RuO4 (C2/c) was studied in r2SCAN+rVV10, where its magnetic moment per atom equals 0.00 μ_B/atom.

Within r2SCAN+rVV10, Sc₂CoSn₆ (Cmmm, no. 65) is found to have a bulk modulus B_0 of 78 GPa.